First-principles data

* ordered ZnSe0.5Te0.5 (P3m1): GGA-PBEsol lowest optical phonon at the zone centre (negative if imaginary) 41.69 cm⁻¹
* ordered Si0.5Ge0.5 (Pmma), biaxial ε∥ = -1%, (001) plane: GFN1-xTB (tight binding) lowest optical phonon at the zone centre (negative if imaginary) 81.51 cm⁻¹
* MoReS4, sheet, +0.5% uniaxial strain along a shortest lattice vector: GGA-PBEsol lowest optical phonon at the zone centre (negative if imaginary) 110.9 cm⁻¹
* indium monoselenide (InSe) (Pnnm): GGA-PBEsol lowest optical phonon at the zone centre (negative if imaginary) 36.65 cm⁻¹
* selenium (Se) (P3121), biaxial ε∥ = -2.4%, (0001) plane: PBE+D3(BJ) lowest optical phonon at the zone centre (negative if imaginary) 132.1 cm⁻¹
* WS2, sheet: PET-MAD-S 1.6+D3(BJ) (machine-learned potential) lowest optical phonon at the zone centre (negative if imaginary) 262.0 cm⁻¹
* AgOs2LiO6 (R32): PET-OMat-S (machine-learned potential) lowest optical phonon at the zone centre (negative if imaginary) 73.19 cm⁻¹
* AgLiO (P4/mmm): GGA-PBE lowest optical phonon at the zone centre (negative if imaginary) 70.06 cm⁻¹
* WMoS4, sheet, on the lattice of WMoSe4: GGA-PBE lowest optical phonon at the zone centre (negative if imaginary) 129.9 cm⁻¹
* HgSrPBr (Pmm2), uniaxial strain ∥ [001]: -1%: PET-OMAD-S+D3(BJ) (machine-learned potential) lowest optical phonon at the zone centre (negative if imaginary) 59.72 cm⁻¹
* Pt2Mn5Re (Amm2): MACE-MPA-0 (machine-learned potential) lowest optical phonon at the zone centre (negative if imaginary) 69.32 cm⁻¹
* zirconium diselenide (ZrSe2), 2D form, +1.5% in-plane uniaxial strain perpendicular to the shortest lattice vector: GGA-PBEsol lowest optical phonon at the zone centre (negative if imaginary) 102.5 cm⁻¹
* ordered Mg0.5Zn0.5O (P-4m2), [100], [001] shear strain component = +3%: GGA-PBE lowest optical phonon at the zone centre (negative if imaginary) 180.8 cm⁻¹, mean electronic relative permittivity 3.776
* Pb2RbTlI6 (P4/mmm): PET-MAD-S 1.6 (machine-learned potential) lowest optical phonon at the zone centre (negative if imaginary) -38.61 cm⁻¹
* HgNi4Fe3 (Pmmm): PET-OMat-S (machine-learned potential) lowest optical phonon at the zone centre (negative if imaginary) 90.98 cm⁻¹
* ordered CsSn0.5Ge0.5I3 (P4/mmm): PET-MAD-S 1.6 (machine-learned potential) lowest optical phonon at the zone centre (negative if imaginary) -98.71 cm⁻¹
* 4H-Au (P63/mmc): PET-OMat-S (machine-learned potential) lowest optical phonon at the zone centre (negative if imaginary) 20.67 cm⁻¹
* ordered In0.5Al0.5As0.5Sb0.5 (Pmm2), biaxial ε∥ = +1%, (001) plane: PBE+D4 lowest optical phonon at the zone centre (negative if imaginary) 52.70 cm⁻¹
* AlCuSi2N4 (I-4): PET-OMAD-S+D3(BJ) (machine-learned potential) lowest optical phonon at the zone centre (negative if imaginary) 153.2 cm⁻¹
* TiZnCu2S4 (I-42m): r²SCAN lowest optical phonon at the zone centre (negative if imaginary) 75.39 cm⁻¹
* SrCaO2 (R-3m): MACE-MPA-0 (machine-learned potential) lowest optical phonon at the zone centre (negative if imaginary) 130.8 cm⁻¹
* scandium tantalate (ScTaO4) (I-4m2), lattice parameters set to YTaO4 values: GGA-PBE lowest optical phonon at the zone centre (negative if imaginary) -69.73 cm⁻¹, mean electronic relative permittivity 4.819, long-wavelength refractive index (mean over directions) 2.195, birefringence (extraordinary less ordinary index) -0.085
* GaBP2 (P3m1): GGA-PBEsol lowest optical phonon at the zone centre (negative if imaginary) 114.4 cm⁻¹
* tin selenide (SnSe), 2D form, +2.4% equibiaxial in-plane strain: DFT-LDA lowest optical phonon at the zone centre (negative if imaginary) 45.37 cm⁻¹